DFT results

formula & method & remark & result \\
\hline
Pm-3m ScRh3(100) on Fm-3m La(100) & r2SCAN+rVV10 & - & ideal work of separation 4.21 J/m^2; minimum distance across the interface d_min 2.78 Å; contact potential difference Φ(ScRh3) − Φ(La) 2.22 eV \\
CaO (100)/RbTmO2 (10-11) interface, lattice match 2 & r2SCAN+rVV10 & - & ideal work of separation 0.377 J/m^2; minimum distance across the interface d_min 2.48 Å; interface dipole potential step ΔV 2.44 eV \\
Cu3Sn (100)/tetragonal MoO2 (100) interface, lattice match 2 & r2SCAN+rVV10 & - & ideal work of separation 1.05 J/m^2; minimum distance across the interface d_min 1.93 Å; contact potential difference Φ(Cu3Sn) − Φ(MoO2) -1.53 eV \\
tetragonal HfO2 (100)/MgTiO3 (10-14) interface & r2SCAN+rVV10 & - & ideal work of separation 2.11 J/m^2; minimum distance across the interface d_min 2.01 Å; interface dipole potential step ΔV -0.851 eV \\
cubic ZnS (110)/ZnGa2Se4 (100) interface & r2SCAN+rVV10 & - & ideal work of separation 0.162 J/m^2; minimum distance across the interface d_min 2.80 Å; interface dipole potential step ΔV 0.459 eV \\
Fm-3m Al(100) on F-43m TiPtGe(100) & r2SCAN+rVV10 & this method failed a lab check: work of separation & ideal work of separation 2.74 J/m^2 \\
Zr9S2 (001)/cubic La (100) interface & r2SCAN+rVV10 & - & ideal work of separation 2.31 J/m^2; minimum distance across the interface d_min 2.89 Å; contact potential difference Φ(Zr9S2) − Φ(La) 0.844 eV \\
Zr (10-10)/MgO (100) interface, lattice match 2 & r2SCAN+rVV10 & this method failed a lab check: work of separation & ideal work of separation 1.20 J/m^2 \\
Hf3Te2 (001)/Nb2AlC (0001) interface & r2SCAN+rVV10 & - & ideal work of separation 2.21 J/m^2; minimum distance across the interface d_min 2.74 Å; contact potential difference Φ(Hf3Te2) − Φ(Nb2AlC) -0.687 eV \\
R-3c IrF3(01-12) on I-42d CuInSe2(101) & r2SCAN+rVV10 & - & ideal work of separation 1.43 J/m^2; minimum distance across the interface d_min 2.28 Å; interface dipole potential step ΔV 2.79 eV \\
MoO3 (100)/NaMgF3 (010) interface & r2SCAN+rVV10 & - & ideal work of separation 0.410 J/m^2; minimum distance across the interface d_min 2.25 Å; interface dipole potential step ΔV -0.856 eV \\
Ho (0001)/Dy2O3 (110) interface, lattice match 2 & r2SCAN+rVV10 & this method failed a lab check: work of separation & ideal work of separation 1.92 J/m^2 \\
NbC (100)/TiN (100) interface & r2SCAN+rVV10 & - & ideal work of separation 1.10 J/m^2; minimum distance across the interface d_min 2.42 Å; contact potential difference Φ(NbC) − Φ(TiN) 0.848 eV \\
Pm-3m MgAu(111) on I-42m Ag2ZnSnS4(001) & r2SCAN+rVV10 & this method failed a lab check: work of separation & ideal work of separation 1.20 J/m^2 \\
Au (100)/AlNbO4 (001) interface, lattice match 2 & r2SCAN+rVV10 & this method failed a lab check: work of separation & ideal work of separation 0.615 J/m^2 \\
Fm-3m PbS(100) on I-42d ZnSnAs2(100) & r2SCAN+rVV10 & - & ideal work of separation 0.768 J/m^2; minimum distance across the interface d_min 2.49 Å; interface dipole potential step ΔV -0.810 eV \\
Au (111)/NaInS2 (10-14) interface & r2SCAN+rVV10 & this method failed a lab check: work of separation & ideal work of separation 0.695 J/m^2 \\
Li2PdO2 (011)/RbMnF3 (111) interface & r2SCAN+rVV10 & - & ideal work of separation 1.02 J/m^2; minimum distance across the interface d_min 1.81 Å; interface dipole potential step ΔV -1.68 eV \\
Pt (100)/FeNi (001) interface & r2SCAN+rVV10 & - & ideal work of separation 5.46 J/m^2; minimum distance across the interface d_min 2.52 Å; contact potential difference Φ(Pt) − Φ(FeNi) 0.999 eV \\
CoSi (100)/Pd2B (010) interface & r2SCAN+rVV10 & - & ideal work of separation 2.79 J/m^2; minimum distance across the interface d_min 1.98 Å; contact potential difference Φ(CoSi) − Φ(Pd2B) 0.0147 eV \\
SrHg (111)/Hf2N2S (0001) interface & r2SCAN+rVV10 & this method failed a lab check: work of separation & ideal work of separation 1.01 J/m^2 \\
Fe3O4 (111)/TaO2 (100) interface & r2SCAN+rVV10 & - & ideal work of separation 2.07 J/m^2; minimum distance across the interface d_min 1.82 Å; contact potential difference Φ(Fe3O4) − Φ(TaO2) 0.233 eV \\
hexagonal BN (0001)/monoclinic BiVO4 (110) interface & r2SCAN+rVV10 & - & ideal work of separation 0.337 J/m^2; minimum distance across the interface d_min 2.78 Å; interface dipole potential step ΔV -0.134 eV \\
hexagonal Co (0001)/CuCrO2 (1-102) interface & r2SCAN+rVV10 & this method failed a lab check: work of separation & ideal work of separation 1.78 J/m^2 \\
BaMg2Sb2 (0001)/Sm2O2Te (102) interface & r2SCAN+rVV10 & - & ideal work of separation 0.912 J/m^2; minimum distance across the interface d_min 2.01 Å; interface dipole potential step ΔV 1.09 eV \\
film of Pd (001) on Sc2Si2O7 (111) & r2SCAN+rVV10 & this method failed a lab check: a work of adhesion's change between two substrates & ideal work of separation 0.970 J/m^2; metal–substrate work of adhesion W_a (not exceeding 2σ_metal) 0.965 J/m^2; contact angle θ 123 degrees \\
LaGaO3 (001)/SrTiO3 (110) interface, lattice match 2 & r2SCAN+rVV10 & - & ideal work of separation 3.07 J/m^2; minimum distance across the interface d_min 1.92 Å; interface dipole potential step ΔV 0.302 eV \\
hexagonal La (0001)/RuO2 (100) interface, lattice match 4 & r2SCAN+rVV10 & - & ideal work of separation 5.78 J/m^2; minimum distance across the interface d_min 2.12 Å; contact potential difference Φ(La) − Φ(RuO2) -2.35 eV \\
orthorhombic SrZrO3 (010)/GaSb (110) interface & r2SCAN+rVV10 & - & ideal work of separation 0.492 J/m^2; minimum distance across the interface d_min 1.86 Å; interface dipole potential step ΔV -0.808 eV \\
NdGa2 (0001)/Pd3Sn (111) interface & r2SCAN+rVV10 & - & ideal work of separation 2.78 J/m^2; minimum distance across the interface d_min 2.76 Å; contact potential difference Φ(NdGa2) − Φ(Pd3Sn) -1.25 eV \\
Pd (111)/MgO2H2 (0001) interface & r2SCAN+rVV10 & this method failed a lab check: work of separation & ideal work of separation 0.560 J/m^2 \\
Cc Ga2Se3(010) on F-43m DyNiSb(110) & r2SCAN+rVV10 & - & ideal work of separation 1.37 J/m^2; minimum distance across the interface d_min 2.21 Å; interface dipole potential step ΔV 0.853 eV \\